MgHfCuZn [F-43m, No. 216], Zn_Mg× center, 32-atom supercell; r2SCAN+SOC; near-Fermi-level density of states (DOS, window half-width ≈ 0.4 eV) 0.332 states/eV per atom